interface between platinum(001) and monoclinic tungsten trioxide-type tungsten trioxide (001) / r2SCAN+rVV10 with HSE06 band edges / electron barrier 0.28 eV
C2/m GaTe(20-1) on P-3m1 CaCd2Sb2(0001) / r2SCAN+rVV10 / work of separation 0.29 J/m² / shortest distance across 3.05 Å / interface dipole -0.31 eV
molybdenum disilicide contact on silicon(001), with interfacial Li / r2SCAN with HSE06 band edges (remark: this method failed its lab check) / electron barrier 0.47 eV / hole barrier 0.65 eV
crystalline MoWN2/a-HfSiO4 gate stack / r2SCAN (remark: a learned potential made the glass) / work function of the parted electrode 4.975 eV / unrelaxed work of separation 1.442 J/m²